First-principles data

We ran HSE06 hybrid DFT on the Mg_{B}-H_{i} complex in h-boron nitride (at the measured lattice, charge +1, spin 1/2, about C1 symmetry, nucleus: B with 3 N at 1.44 to 1.45 Å, 1.44 Å from the atom with the most spin) (remark: in a test radical the isotropic part was over 25% off the all-electron value) and found that its smallest-magnitude principal value of the ¹¹B hyperfine tensor is -3.72 MHz, its ¹¹B principal hyperfine component A2 (intermediate in magnitude) is -16.8 MHz, its largest-magnitude principal value of the ¹¹B hyperfine tensor is -20.2 MHz and its core-polarization correction to the ¹¹B Fermi-contact hyperfine coupling is 0.31 MHz.